First-principles data

rev-vdW-DF2 with spin-orbit coupling gives GaSe-prototype AlS (one layer) over a polar α-In2Se3-prototype Ga2S3 monolayer (1×1 on 1×1 cells, the polar layer strained to fit, the polar layer's dipole towards GaSe-type AlS, which lies on its fourfold side) (remark: not checked against measurements) a conduction band offset (GaSe-type AlS's edge minus the polar layer's) of -0.619 eV and a conduction band edge of GaSe-type AlS relative to the vacuum below the polar layer of -5.775 eV.